r²SCAN+rVV10 gives EtOH adsorbed on fluorinated bixbyite In2O3(111), with 3.4 bridging F per nm² (coverage 0.56 per nm², intact) a shortest bond length between an O atom of the adsorbate and an In atom of the surface of 2.24 Å, a shortest H-bond distance r(H···F), adsorbate O-H donor of 1.58 Å, a largest O-H bond length change upon adsorption of 0.034 Å and a largest C-O bond length change upon adsorption of 0.025 Å.